Simulation summary

compound & space group & system & theory & result \\
\hline
Ba-Pd-In compound BaPd$_{2}$In & Pnma & (101) slab & r2SCAN & work function 2.4 eV \\
indium aluminum phosphide (InAl$_{2}$P$_{3}$) & Cc & - & HSE06 & calculated band gap 2.3 eV \\
HoTiSi & P4/nmm & - & r2SCAN & bulk modulus 97 GPa \\
thorium silicide (Th$_{5}$Si$_{6}$) & Cmmm & - & r2SCAN & formation energy -0.7 eV per atom \\
PbZnF6 & R-3 & - & HSE06 & calculated band gap 4.1 eV \\
Ta2MnFe3 & P63/mmc & (11-23) surface & r2SCAN & surface energy 2.9 J/m² \\
nickel zinc silicide (Ni$_{2}$ZnSi$_{2}$) & P-3m1 & - & r2SCAN & volume 12 Å³ per atom \\
holmium vanadium boride (HoVB$_{4}$) & Pbam & (010) slab & r2SCAN & work function 4.3 eV \\